formula & space group & method & rigidity modulus [GPa] & elastic modulus [GPa] \\
\hline
Ti-Ta-Pt compound Ti2TaPt5 & Ibam, #72 & r2SCAN meta-GGA & 82 & 218 \\
palladium tin antimonide (Pd2SnSb) & P-6m2, #187 & r2SCAN+rVV10 & 35 & 96 \\
rutile molybdenum dioxide & - & r2SCAN+U & 99 & 263 \\
La-Rh-Cd compound La2Rh2Cd & P4/mbm, #127 & DFT-LDA & 24 & 66 \\
Ca2GeO4 & Imma & r2SCAN+rVV10 & 61 & 158 \\
stibnite-type BiSbSe3 & - & r2SCAN+D4 & 14 & 36 \\
Fe2Co2Al & R-3m & r2SCAN meta-GGA & 106 & 265 \\
LiAgGa2S4 & I-4 & r2SCAN+rVV10 & 22 & 60 \\